Relaxed structures from a DFT study of interstitial S at the 1/2⟨111⟩ edge dislocation in Ta (Im-3m)

They can include metastable forms and reference structures, such as a clean host or a free molecule. Learned potentials proposed many of the starting structures, and made any amorphous part.

The defect in the dipole's cell (STa414), relaxed in PBEsol with the first 233 atoms held:
415
Lattice="32.7401 0 0 0.522 27.8847 -2.6796 0 0 8.0389" pbc="T T T"
Ta 11.855 17.828 -1.352
Ta 14.636 17.769 -1.359
Ta 14.77 22.425 -1.352
Ta 9.01 22.459 -1.354
Ta 11.891 22.471 -1.352
Ta 6.016 26.922 -1.368
Ta 8.977 27.024 -1.365
Ta 6.289 17.736 -1.341
Ta 9.064 17.816 -1.35
Ta 11.919 27.045 -1.347
Ta 14.866 26.98 -1.337
Ta 6.184 5.792 -0.051
Ta 9.29 5.956 -0.074
Ta 5.526 10.532 -0.064
Ta 8.22 10.731 -0.057
Ta 18.372 1.148 -0.014
Ta 3.452 1.175 -0.011
Ta 6.456 1.334 -0.024
Ta 15.372 1.312 -0.002
Ta 9.433 1.44 -0.022
Ta 12.394 1.43 0
Ta 24.4 5.441 -0.013
Ta 27.278 5.415 -0.011
Ta 30.16 5.448 -0.01
Ta 0.31 5.53 -0.017
Ta 21.514 5.519 -0.007
Ta 3.221 5.647 -0.031
Ta 18.609 5.633 0.006
Ta 15.654 5.775 0.022
Ta 24.496 10.09 -0.008
Ta 27.282 10.057 -0.012
Ta 30.071 10.093 -0.016
Ta 21.73 10.191 0.004
Ta 32.836 10.195 -0.029
Ta 2.827 10.346 -0.049
Ta 18.999 10.337 0.022
Ta 16.301 10.52 0.037
Ta 13.612 10.721 0.035
Ta 10.917 10.816 -0.008
Ta 5.425 15.317 -0.012
Ta 16.416 15.313 -0.011
Ta 8.166 15.443 -0.017
Ta 13.68 15.44 -0.005
Ta 10.923 15.487 -0.01
Ta 8.097 20.133 -0.005
Ta 13.757 20.134 -0.019
Ta 10.927 20.164 -0.012
Ta 16.786 24.638 0.001
Ta 8.014 24.724 -0.022
Ta 13.852 24.733 -0.004
Ta 10.933 24.766 -0.014
Ta 12.561 5.95 0.053
Ta 7.46 8.271 1.176
Ta 10.058 8.4 1.231
Ta 20.44 3.291 1.316
Ta 2.375 3.358 1.334
Ta 17.459 3.445 1.331
Ta 5.379 3.523 1.317
Ta 14.437 3.62 1.349
Ta 8.407 3.675 1.308
Ta 11.422 3.705 1.332
Ta 26.337 7.727 1.329
Ta 29.168 7.74 1.324
Ta 23.509 7.775 1.338
Ta 31.992 7.807 1.313
Ta 2.052 7.918 1.29
Ta 4.8 8.064 1.252
Ta 18.179 12.797 1.345
Ta 4.556 12.866 1.307
Ta 7.261 13.045 1.297
Ta 10 13.134 1.318
Ta 15.557 17.735 1.316
Ta 7.211 17.77 1.335
Ta 9.994 17.827 1.328
Ta 12.784 17.816 1.326
Ta 7.087 22.419 1.327
Ta 15.732 22.398 1.326
Ta 9.971 22.469 1.326
Ta 12.85 22.462 1.329
Ta 15.854 26.941 1.343
Ta 7.006 26.964 1.311
Ta 9.959 27.041 1.319
Ta 12.899 27.032 1.338
Ta 20.7 7.869 1.353
Ta 17.931 8 1.388
Ta 15.235 8.176 1.435
Ta 15.479 12.982 1.357
Ta 12.756 13.113 1.352
Ta 12.629 8.385 1.503
Ta 4.202 5.692 2.644
Ta 7.202 5.856 2.614
Ta 10.363 5.958 2.646
Ta 1.011 10.242 2.645
Ta 3.728 10.404 2.624
Ta 6.424 10.602 2.617
Ta 9.121 10.777 2.63
Ta 4.454 1.229 2.664
Ta 16.371 1.258 2.674
Ta 7.45 1.376 2.654
Ta 13.385 1.398 2.68
Ta 10.42 1.453 2.664
Ta 25.359 5.426 2.667
Ta 28.238 5.42 2.67
Ta 22.477 5.488 2.669
Ta 31.122 5.47 2.668
Ta 1.277 5.566 2.659
Ta 19.581 5.592 2.681
Ta 16.645 5.724 2.694
Ta 13.601 5.907 2.734
Ta 25.423 10.071 2.669
Ta 28.213 10.061 2.667
Ta 30.996 10.12 2.661
Ta 22.649 10.151 2.679
Ta 19.905 10.285 2.695
Ta 17.199 10.456 2.713
Ta 14.51 10.66 2.716
Ta 11.815 10.803 2.696
Ta 17.322 15.259 2.665
Ta 6.336 15.366 2.664
Ta 14.595 15.405 2.675
Ta 9.084 15.467 2.664
Ta 11.843 15.481 2.672
Ta 9.04 20.15 2.671
Ta 14.699 20.112 2.657
Ta 11.871 20.161 2.666
Ta 6.058 24.664 2.655
Ta 8.988 24.746 2.66
Ta 14.828 24.707 2.678
Ta 11.906 24.763 2.67
Ta 8.321 8.349 3.827
Ta 5.696 8.124 3.917
Ta 3.371 3.411 4.008
Ta 18.457 3.39 4.005
Ta 6.389 3.582 3.99
Ta 15.448 3.561 4.022
Ta 9.412 3.696 3.997
Ta 12.428 3.689 4.02
Ta 27.281 7.724 4.008
Ta 0.189 7.84 3.988
Ta 21.633 7.833 4.026
Ta 24.45 7.754 4.015
Ta 30.111 7.757 4.001
Ta 2.975 7.963 3.957
Ta 10.906 8.393 4.021
Ta 2.755 12.745 3.994
Ta 19.079 12.739 4.021
Ta 5.456 12.93 3.983
Ta 16.379 12.921 4.033
Ta 8.17 13.087 3.979
Ta 10.92 13.139 4.009
Ta 13.668 13.081 4.038
Ta 16.476 17.695 3.991
Ta 8.136 17.797 4.011
Ta 10.925 17.831 4.008
Ta 13.711 17.797 4.004
Ta 8.049 22.442 4.005
Ta 13.809 22.446 4.009
Ta 10.931 22.473 4.006
Ta 16.845 26.896 4.022
Ta 7.993 26.998 3.992
Ta 10.939 27.048 4.005
Ta 13.882 27.01 4.021
Ta 18.849 7.953 4.055
Ta 16.126 8.109 4.093
Ta 13.497 8.335 4.184
Ta 17.372 1.202 5.349
Ta 5.456 1.284 5.339
Ta 8.444 1.413 5.335
Ta 26.318 5.417 5.347
Ta 29.198 5.43 5.35
Ta 23.439 5.462 5.347
Ta 32.085 5.498 5.346
Ta 2.246 5.605 5.333
Ta 5.189 5.74 5.317
Ta 8.249 5.922 5.276
Ta 26.352 10.06 5.348
Ta 29.143 10.073 5.346
Ta 31.918 10.155 5.336
Ta 1.921 10.292 5.318
Ta 4.627 10.466 5.299
Ta 7.32 10.672 5.3
Ta 10.018 10.806 5.327
Ta 18.225 15.203 5.339
Ta 7.25 15.409 5.342
Ta 10.004 15.482 5.346
Ta 12.814 20.15 5.343
Ta 15.638 20.085 5.333
Ta 9.983 20.16 5.349
Ta 7.038 24.697 5.336
Ta 9.961 24.76 5.342
Ta 11.407 1.449 5.353
Ta 14.378 1.357 5.36
Ta 20.549 5.554 5.356
Ta 17.63 5.677 5.368
Ta 14.644 5.837 5.394
Ta 11.507 5.959 5.377
Ta 23.571 10.117 5.355
Ta 20.815 10.236 5.369
Ta 18.097 10.394 5.388
Ta 15.404 10.589 5.397
Ta 12.712 10.77 5.39
Ta 4.518 15.263 5.351
Ta 15.508 15.362 5.352
Ta 12.762 15.465 5.354
Ta 7.156 20.11 5.358
Ta 15.805 24.675 5.359
Ta 12.879 24.753 5.352
Ta 9.189 8.391 6.52
Ta 3.892 8.011 6.624
Ta 6.586 8.191 6.572
Ta 1.382 3.31 6.697
Ta 19.451 3.338 6.679
Ta 4.373 3.466 6.682
Ta 16.456 3.501 6.696
Ta 7.401 3.637 6.664
Ta 10.419 3.708 6.684
Ta 13.432 3.663 6.708
Ta 25.393 7.737 6.691
Ta 28.225 7.728 6.686
Ta 22.569 7.802 6.701
Ta 31.052 7.78 6.677
Ta 1.123 7.877 6.66
Ta 19.771 7.909 6.722
Ta 19.98 12.682 6.695
Ta 3.656 12.804 6.67
Ta 17.279 12.858 6.708
Ta 6.357 12.991 6.659
Ta 14.575 13.037 6.719
Ta 9.083 13.117 6.666
Ta 11.839 13.132 6.7
Ta 17.023 8.051 6.76
Ta 14.357 8.252 6.83
Ta 11.758 8.401 6.805
Ta 22.787 17.283 -1.363
Ta 20.101 17.481 -1.371
Ta 17.388 17.647 -1.369
Ta 30.06 21.989 -1.37
Ta 33.065 22.156 -1.357
Ta 3.242 22.287 -1.356
Ta 17.65 22.329 -1.354
Ta 6.131 22.39 -1.354
Ta 26.803 26.442 -1.366
Ta 29.751 26.466 -1.368
Ta 32.76 26.617 -1.365
Ta 3.032 26.778 -1.369
Ta 25.483 17.092 -1.348
Ta 28.194 17.063 -1.334
Ta 30.89 17.215 -1.339
Ta 0.843 17.42 -1.332
Ta 3.548 17.595 -1.338
Ta 23.421 22.058 -1.326
Ta 20.537 22.212 -1.345
Ta 23.822 26.537 -1.345
Ta 20.821 26.698 -1.338
Ta 17.833 26.851 -1.337
Ta 26.302 21.919 -0.931
Ta 24.658 19.517 -0.083
Ta 31.857 24.326 -0.058
Ta 27.271 0.84 -0.014
Ta 24.334 0.871 -0.022
Ta 30.211 0.889 -0.007
Ta 0.449 1.019 -0.008
Ta 21.367 0.992 -0.018
Ta 27.287 14.733 -0.005
Ta 24.538 14.795 -0.019
Ta 30.033 14.794 0.004
Ta 21.823 14.956 -0.017
Ta 32.748 14.958 -0.004
Ta 2.712 15.143 -0.01
Ta 19.124 15.14 -0.017
Ta 22.045 19.765 -0.034
Ta 32.516 19.758 0.008
Ta 2.505 19.92 0.004
Ta 19.34 19.923 -0.036
Ta 5.288 20.046 -0.001
Ta 16.567 20.049 -0.027
Ta 28.795 24.192 -0.034
Ta 22.697 24.357 0.022
Ta 2.13 24.495 -0.039
Ta 19.729 24.511 0.009
Ta 5.09 24.628 -0.031
Ta 27.265 19.419 0.057
Ta 29.87 19.55 0.077
Ta 25.708 24.287 0.058
Ta 26.303 3.125 1.327
Ta 29.217 3.14 1.333
Ta 23.385 3.182 1.32
Ta 32.149 3.228 1.335
Ta 26.363 12.399 1.331
Ta 29.123 12.414 1.329
Ta 23.61 12.477 1.33
Ta 31.871 12.521 1.325
Ta 20.882 12.623 1.336
Ta 1.854 12.683 1.314
Ta 26.386 17.064 1.346
Ta 29.087 17.097 1.338
Ta 23.686 17.215 1.33
Ta 31.789 17.281 1.338
Ta 20.999 17.421 1.311
Ta 1.745 17.48 1.343
Ta 4.461 17.644 1.339
Ta 18.296 17.595 1.312
Ta 27.915 21.912 1.339
Ta 31.119 22.051 1.275
Ta 1.323 22.203 1.307
Ta 21.506 22.164 1.341
Ta 4.211 22.324 1.321
Ta 18.61 22.293 1.331
Ta 27.789 26.432 1.327
Ta 24.808 26.515 1.348
Ta 30.779 26.542 1.301
Ta 21.815 26.647 1.342
Ta 1.043 26.683 1.309
Ta 4.034 26.832 1.31
Ta 18.828 26.799 1.344
Ta 24.487 21.991 1.365
Ta 25.579 19.51 2.597
Ta 22.961 19.7 2.632
Ta 20.262 19.878 2.643
Ta 29.883 24.303 2.585
Ta 32.897 24.404 2.623
Ta 3.12 24.548 2.643
Ta 28.248 0.843 2.667
Ta 25.312 0.856 2.659
Ta 31.205 0.938 2.669
Ta 22.356 0.954 2.66
Ta 1.454 1.077 2.667
Ta 19.367 1.102 2.666
Ta 28.204 14.74 2.679
Ta 25.452 14.764 2.664
Ta 30.945 14.838 2.681
Ta 22.729 14.901 2.66
Ta 0.914 15.017 2.671
Ta 20.025 15.082 2.662
Ta 3.616 15.201 2.668
Ta 28.171 19.428 2.735
Ta 30.79 19.587 2.709
Ta 0.7 19.815 2.68
Ta 3.434 19.963 2.681
Ta 17.498 20.012 2.651
Ta 6.223 20.079 2.679
Ta 26.8 24.17 2.676
Ta 23.742 24.279 2.7
Ta 20.72 24.455 2.69
Ta 17.755 24.598 2.686
Ta 29.356 21.949 3.677
Ta 27.275 3.124 4.007
Ta 24.361 3.153 4
Ta 30.191 3.165 4.014
Ta 0.394 3.27 4.017
Ta 21.425 3.252 3.997
Ta 24.526 12.442 4.009
Ta 27.283 12.393 4.01
Ta 30.042 12.44 4.007
Ta 21.789 12.572 4.013
Ta 32.783 12.571 4.001
Ta 27.288 17.059 4.024
Ta 30.002 17.135 4.02
Ta 24.588 17.163 4.01
Ta 32.694 17.346 4.023
Ta 21.898 17.358 3.989
Ta 2.647 17.536 4.022
Ta 19.203 17.542 3.988
Ta 5.373 17.692 4.019
Ta 25.529 21.955 4.03
Ta 22.507 22.116 4.007
Ta 32.183 22.108 3.972
Ta 2.291 22.248 3.997
Ta 19.58 22.254 4.009
Ta 5.169 22.357 4.006
Ta 16.687 22.365 4.007
Ta 25.835 26.438 4.015
Ta 28.779 26.45 4.015
Ta 22.833 26.582 4.014
Ta 31.766 26.565 3.995
Ta 2.037 26.732 3.99
Ta 19.827 26.745 4.02
Ta 5.029 26.881 3.99
Ta 26.293 0.837 5.346
Ta 23.342 0.916 5.342
Ta 20.365 1.049 5.345
Ta 2.455 1.13 5.347
Ta 26.368 14.741 5.347
Ta 23.631 14.842 5.339
Ta 20.927 15.023 5.341
Ta 26.413 19.414 5.329
Ta 23.835 19.635 5.294
Ta 21.174 19.828 5.317
Ta 18.43 19.971 5.324
S 27.749 21.582 5.322
Ta 27.791 24.109 5.344
Ta 30.842 24.265 5.309
Ta 1.127 24.445 5.322
Ta 4.105 24.588 5.328
Ta 29.23 0.867 5.353
Ta 32.196 0.978 5.352
Ta 29.124 14.754 5.363
Ta 31.85 14.893 5.357
Ta 1.811 15.084 5.351
Ta 29.057 19.432 5.439
Ta 31.644 19.702 5.371
Ta 1.587 19.874 5.369
Ta 4.353 20.008 5.363
Ta 24.743 24.234 5.382
Ta 21.726 24.402 5.369
Ta 18.743 24.554 5.365
Ta 25.335 3.131 6.683
Ta 28.247 3.128 6.689
Ta 22.408 3.211 6.679
Ta 31.17 3.196 6.694
Ta 25.444 12.415 6.69
Ta 28.205 12.397 6.688
Ta 22.697 12.52 6.69
Ta 30.957 12.477 6.686
Ta 0.948 12.627 6.678

The defect in the dipole's cell (STa414), relaxed in PBEsol with the first 231 atoms held:
415
Lattice="32.7401 0 0 0.522 27.8847 -2.6796 0 0 8.0389" pbc="T T T"
Ta 11.855 17.828 -1.352
Ta 14.636 17.769 -1.359
Ta 6.124 22.392 -1.351
Ta 14.77 22.425 -1.352
Ta 9.01 22.459 -1.354
Ta 11.891 22.471 -1.352
Ta 6.016 26.922 -1.368
Ta 8.977 27.024 -1.365
Ta 6.289 17.736 -1.341
Ta 9.064 17.816 -1.35
Ta 11.919 27.045 -1.347
Ta 14.866 26.98 -1.337
Ta 6.184 5.792 -0.051
Ta 9.29 5.956 -0.074
Ta 5.526 10.532 -0.064
Ta 8.22 10.731 -0.057
Ta 18.372 1.148 -0.014
Ta 3.452 1.175 -0.011
Ta 6.456 1.334 -0.024
Ta 15.372 1.312 -0.002
Ta 9.433 1.44 -0.022
Ta 12.394 1.43 0
Ta 24.4 5.441 -0.013
Ta 27.278 5.415 -0.011
Ta 30.16 5.448 -0.01
Ta 0.31 5.53 -0.017
Ta 21.514 5.519 -0.007
Ta 3.221 5.647 -0.031
Ta 18.609 5.633 0.006
Ta 15.654 5.775 0.022
Ta 24.496 10.09 -0.008
Ta 30.071 10.093 -0.016
Ta 21.73 10.191 0.004
Ta 32.836 10.195 -0.029
Ta 2.827 10.346 -0.049
Ta 18.999 10.337 0.022
Ta 16.301 10.52 0.037
Ta 13.612 10.721 0.035
Ta 10.917 10.816 -0.008
Ta 5.425 15.317 -0.012
Ta 16.416 15.313 -0.011
Ta 8.166 15.443 -0.017
Ta 13.68 15.44 -0.005
Ta 10.923 15.487 -0.01
Ta 8.097 20.133 -0.005
Ta 13.757 20.134 -0.019
Ta 10.927 20.164 -0.012
Ta 8.014 24.724 -0.022
Ta 13.852 24.733 -0.004
Ta 10.933 24.766 -0.014
Ta 12.561 5.95 0.053
Ta 7.46 8.271 1.176
Ta 10.058 8.4 1.231
Ta 20.44 3.291 1.316
Ta 2.375 3.358 1.334
Ta 17.459 3.445 1.331
Ta 5.379 3.523 1.317
Ta 14.437 3.62 1.349
Ta 8.407 3.675 1.308
Ta 11.422 3.705 1.332
Ta 26.337 7.727 1.329
Ta 29.168 7.74 1.324
Ta 23.509 7.775 1.338
Ta 31.992 7.807 1.313
Ta 2.052 7.918 1.29
Ta 4.8 8.064 1.252
Ta 18.179 12.797 1.345
Ta 4.556 12.866 1.307
Ta 7.261 13.045 1.297
Ta 10 13.134 1.318
Ta 15.557 17.735 1.316
Ta 7.211 17.77 1.335
Ta 9.994 17.827 1.328
Ta 12.784 17.816 1.326
Ta 7.087 22.419 1.327
Ta 15.732 22.398 1.326
Ta 9.971 22.469 1.326
Ta 12.85 22.462 1.329
Ta 15.854 26.941 1.343
Ta 7.006 26.964 1.311
Ta 9.959 27.041 1.319
Ta 12.899 27.032 1.338
Ta 20.7 7.869 1.353
Ta 17.931 8 1.388
Ta 15.235 8.176 1.435
Ta 15.479 12.982 1.357
Ta 12.756 13.113 1.352
Ta 12.629 8.385 1.503
Ta 4.202 5.692 2.644
Ta 7.202 5.856 2.614
Ta 10.363 5.958 2.646
Ta 1.011 10.242 2.645
Ta 3.728 10.404 2.624
Ta 6.424 10.602 2.617
Ta 9.121 10.777 2.63
Ta 4.454 1.229 2.664
Ta 16.371 1.258 2.674
Ta 7.45 1.376 2.654
Ta 13.385 1.398 2.68
Ta 10.42 1.453 2.664
Ta 25.359 5.426 2.667
Ta 28.238 5.42 2.67
Ta 22.477 5.488 2.669
Ta 31.122 5.47 2.668
Ta 1.277 5.566 2.659
Ta 19.581 5.592 2.681
Ta 16.645 5.724 2.694
Ta 13.601 5.907 2.734
Ta 30.996 10.12 2.661
Ta 22.649 10.151 2.679
Ta 19.905 10.285 2.695
Ta 17.199 10.456 2.713
Ta 14.51 10.66 2.716
Ta 11.815 10.803 2.696
Ta 17.322 15.259 2.665
Ta 6.336 15.366 2.664
Ta 14.595 15.405 2.675
Ta 9.084 15.467 2.664
Ta 11.843 15.481 2.672
Ta 6.216 20.083 2.682
Ta 9.04 20.15 2.671
Ta 14.699 20.112 2.657
Ta 11.871 20.161 2.666
Ta 6.058 24.664 2.655
Ta 8.988 24.746 2.66
Ta 14.828 24.707 2.678
Ta 11.906 24.763 2.67
Ta 8.321 8.349 3.827
Ta 5.696 8.124 3.917
Ta 0.395 3.265 4.02
Ta 3.371 3.411 4.008
Ta 18.457 3.39 4.005
Ta 6.389 3.582 3.99
Ta 15.448 3.561 4.022
Ta 9.412 3.696 3.997
Ta 12.428 3.689 4.02
Ta 27.281 7.724 4.008
Ta 0.189 7.84 3.988
Ta 21.633 7.833 4.026
Ta 24.45 7.754 4.015
Ta 30.111 7.757 4.001
Ta 2.975 7.963 3.957
Ta 10.906 8.393 4.021
Ta 2.755 12.745 3.994
Ta 19.079 12.739 4.021
Ta 5.456 12.93 3.983
Ta 16.379 12.921 4.033
Ta 8.17 13.087 3.979
Ta 10.92 13.139 4.009
Ta 13.668 13.081 4.038
Ta 5.37 17.695 4.024
Ta 16.476 17.695 3.991
Ta 8.136 17.797 4.011
Ta 10.925 17.831 4.008
Ta 13.711 17.797 4.004
Ta 8.049 22.442 4.005
Ta 13.809 22.446 4.009
Ta 10.931 22.473 4.006
Ta 5.021 26.875 3.994
Ta 16.845 26.896 4.022
Ta 7.993 26.998 3.992
Ta 10.939 27.048 4.005
Ta 13.882 27.01 4.021
Ta 18.849 7.953 4.055
Ta 16.126 8.109 4.093
Ta 13.497 8.335 4.184
Ta 17.372 1.202 5.349
Ta 5.456 1.284 5.339
Ta 8.444 1.413 5.335
Ta 26.318 5.417 5.347
Ta 29.198 5.43 5.35
Ta 23.439 5.462 5.347
Ta 32.085 5.498 5.346
Ta 2.246 5.605 5.333
Ta 5.189 5.74 5.317
Ta 8.249 5.922 5.276
Ta 31.918 10.155 5.336
Ta 1.921 10.292 5.318
Ta 4.627 10.466 5.299
Ta 7.32 10.672 5.3
Ta 10.018 10.806 5.327
Ta 7.25 15.409 5.342
Ta 10.004 15.482 5.346
Ta 12.814 20.15 5.343
Ta 15.638 20.085 5.333
Ta 9.983 20.16 5.349
Ta 7.038 24.697 5.336
Ta 9.961 24.76 5.342
Ta 2.45 1.121 5.352
Ta 11.407 1.449 5.353
Ta 14.378 1.357 5.36
Ta 20.549 5.554 5.356
Ta 17.63 5.677 5.368
Ta 14.644 5.837 5.394
Ta 11.507 5.959 5.377
Ta 23.571 10.117 5.355
Ta 20.815 10.236 5.369
Ta 18.097 10.394 5.388
Ta 15.404 10.589 5.397
Ta 12.712 10.77 5.39
Ta 4.518 15.263 5.351
Ta 15.508 15.362 5.352
Ta 12.762 15.465 5.354
Ta 7.156 20.11 5.358
Ta 15.805 24.675 5.359
Ta 12.879 24.753 5.352
Ta 9.189 8.391 6.52
Ta 3.892 8.011 6.624
Ta 6.586 8.191 6.572
Ta 1.382 3.31 6.697
Ta 19.451 3.338 6.679
Ta 4.373 3.466 6.682
Ta 16.456 3.501 6.696
Ta 7.401 3.637 6.664
Ta 10.419 3.708 6.684
Ta 13.432 3.663 6.708
Ta 25.393 7.737 6.691
Ta 28.225 7.728 6.686
Ta 22.569 7.802 6.701
Ta 31.052 7.78 6.677
Ta 1.123 7.877 6.66
Ta 19.771 7.909 6.722
Ta 3.656 12.804 6.67
Ta 17.279 12.858 6.708
Ta 6.357 12.991 6.659
Ta 14.575 13.037 6.719
Ta 9.083 13.117 6.666
Ta 11.839 13.132 6.7
Ta 17.023 8.051 6.76
Ta 14.357 8.252 6.83
Ta 11.758 8.401 6.805
Ta 28.204 17.081 -1.365
Ta 22.788 17.292 -1.378
Ta 20.103 17.478 -1.376
Ta 17.387 17.644 -1.369
Ta 26.663 21.916 -1.371
Ta 23.469 22.058 -1.362
Ta 20.52 22.213 -1.352
Ta 17.636 22.329 -1.355
Ta 26.802 26.421 -1.357
Ta 3.028 26.778 -1.36
Ta 25.478 17.073 -1.338
Ta 30.901 17.22 -1.334
Ta 0.845 17.417 -1.32
Ta 3.55 17.593 -1.33
Ta 30.061 21.988 -1.285
Ta 33.08 22.161 -1.315
Ta 3.247 22.287 -1.337
Ta 23.819 26.543 -1.35
Ta 29.754 26.467 -1.335
Ta 32.754 26.616 -1.348
Ta 20.815 26.698 -1.343
Ta 17.827 26.853 -1.337
Ta 24.721 19.57 -0.099
Ta 22.072 19.772 -0.059
Ta 27.268 0.832 -0.011
Ta 24.335 0.871 -0.025
Ta 30.211 0.891 0.003
Ta 0.448 1.022 0
Ta 21.367 0.999 -0.023
Ta 27.282 10.051 -0.013
Ta 27.286 14.735 -0.016
Ta 24.538 14.804 -0.024
Ta 30.038 14.792 -0.004
Ta 21.824 14.963 -0.029
Ta 32.756 14.951 0.003
Ta 2.716 15.139 -0.007
Ta 19.125 15.14 -0.018
Ta 27.323 19.454 -0.045
Ta 32.536 19.759 0.041
Ta 2.514 19.919 0.021
Ta 19.342 19.921 -0.041
Ta 5.29 20.046 0.005
Ta 16.564 20.046 -0.028
Ta 25.764 24.174 0.008
Ta 28.786 24.159 -0.031
Ta 22.708 24.347 -0.014
Ta 31.854 24.313 -0.005
Ta 2.135 24.494 -0.019
Ta 19.708 24.512 -0.002
Ta 5.091 24.63 -0.024
Ta 16.768 24.642 0
Ta 29.917 19.526 0.082
Ta 26.305 3.121 1.326
Ta 29.217 3.139 1.335
Ta 23.388 3.181 1.318
Ta 32.149 3.228 1.34
Ta 26.36 12.396 1.325
Ta 29.123 12.411 1.325
Ta 23.61 12.483 1.326
Ta 31.872 12.517 1.327
Ta 20.884 12.625 1.334
Ta 1.855 12.681 1.316
Ta 26.389 17.09 1.326
Ta 29.11 17.056 1.307
Ta 23.695 17.245 1.302
Ta 21.009 17.428 1.298
Ta 4.462 17.645 1.345
Ta 18.299 17.593 1.308
Ta 27.7 21.917 1.331
Ta 24.472 22.02 1.269
Ta 31.075 22.025 1.346
Ta 1.318 22.203 1.33
Ta 21.495 22.173 1.296
Ta 4.215 22.325 1.331
Ta 18.601 22.292 1.314
Ta 27.787 26.414 1.33
Ta 24.83 26.491 1.315
Ta 30.769 26.52 1.328
Ta 21.83 26.645 1.33
Ta 1.033 26.673 1.323
Ta 4.032 26.83 1.314
Ta 18.827 26.802 1.337
Ta 31.806 17.27 1.352
Ta 1.752 17.472 1.354
Ta 22.733 14.91 2.65
Ta 28.265 19.329 2.645
Ta 25.634 19.549 2.576
Ta 22.982 19.721 2.598
Ta 20.27 19.881 2.627
Ta 17.501 20.01 2.645
Ta 29.837 24.253 2.638
Ta 25.315 0.847 2.659
Ta 28.246 0.837 2.676
Ta 31.197 0.931 2.681
Ta 22.362 0.955 2.656
Ta 1.449 1.074 2.673
Ta 19.369 1.104 2.666
Ta 25.422 10.068 2.669
Ta 28.212 10.054 2.666
Ta 28.206 14.725 2.668
Ta 25.453 14.762 2.653
Ta 30.949 14.833 2.684
Ta 0.916 15.013 2.679
Ta 20.03 15.084 2.657
Ta 3.617 15.2 2.672
Ta 0.722 19.807 2.708
Ta 3.442 19.964 2.696
Ta 26.743 24.177 2.681
Ta 23.691 24.313 2.661
Ta 32.885 24.403 2.652
Ta 20.704 24.469 2.672
Ta 3.12 24.55 2.654
Ta 17.752 24.602 2.679
Ta 30.837 19.582 2.766
Ta 27.276 3.12 4.009
Ta 24.363 3.153 4.001
Ta 30.191 3.164 4.017
Ta 21.427 3.252 3.995
Ta 24.523 12.44 4.005
Ta 27.282 12.387 4.004
Ta 30.042 12.437 4.006
Ta 21.789 12.574 4.008
Ta 32.781 12.572 4.005
Ta 27.293 17.014 3.999
Ta 24.587 17.172 3.98
Ta 29.998 17.157 4.029
Ta 32.696 17.346 4.047
Ta 21.896 17.36 3.97
Ta 2.649 17.536 4.035
Ta 19.202 17.539 3.983
S 27.29 21.156 3.982
Ta 25.097 21.99 3.996
Ta 29.49 21.975 4.005
Ta 22.35 22.121 3.996
Ta 32.231 22.104 4.02
Ta 2.307 22.251 4.015
Ta 19.537 22.257 4.002
Ta 5.173 22.359 4.012
Ta 16.679 22.364 4.003
Ta 25.816 26.444 3.989
Ta 28.772 26.426 4.032
Ta 22.816 26.602 4.01
Ta 31.771 26.577 4.01
Ta 2.034 26.732 4.003
Ta 19.818 26.756 4.015
Ta 26.295 0.835 5.344
Ta 23.35 0.911 5.333
Ta 20.369 1.051 5.339
Ta 26.351 10.054 5.348
Ta 29.142 10.069 5.344
Ta 26.367 14.729 5.338
Ta 23.63 14.846 5.329
Ta 20.925 15.02 5.334
Ta 18.225 15.199 5.344
Ta 26.356 19.316 5.325
Ta 23.784 19.62 5.273
Ta 21.143 19.818 5.311
Ta 18.414 19.966 5.324
Ta 27.822 24.161 5.342
Ta 1.133 24.449 5.346
Ta 4.103 24.588 5.338
Ta 29.228 0.855 5.361
Ta 32.192 0.973 5.361
Ta 29.122 14.756 5.355
Ta 31.847 14.898 5.363
Ta 1.81 15.082 5.356
Ta 28.98 19.54 5.421
Ta 31.619 19.707 5.43
Ta 1.587 19.877 5.392
Ta 4.353 20.009 5.373
Ta 24.726 24.267 5.373
Ta 30.869 24.283 5.357
Ta 21.69 24.425 5.364
Ta 18.73 24.565 5.363
Ta 25.335 3.131 6.682
Ta 28.247 3.123 6.692
Ta 22.41 3.213 6.675
Ta 31.168 3.194 6.699
Ta 25.443 12.415 6.685
Ta 28.205 12.394 6.684
Ta 22.697 12.522 6.686
Ta 30.957 12.479 6.686
Ta 0.949 12.625 6.68
Ta 19.979 12.679 6.698
